Calculations on a substrate-free Hf0.5Zr0.5O2 film with a thickness of 8 cation layers, cut parallel to the (011) plane of the polar Pca21 crystal (c as the polar axis, Hf layers alternating with Zr layers, each surface carrying 1 adsorbed NH3 per 37 Å²) with r²SCAN+rVV10 (remark: not checked against measurements; it may have no barrier to the lower form; only metastable) yield a mean bond length of OH bound to 2 cations (at the polarization's negative face) of 2.21 Å and a mean Bader charge of OH bound to 2 cations (at the polarization's negative face) of -0.70 e.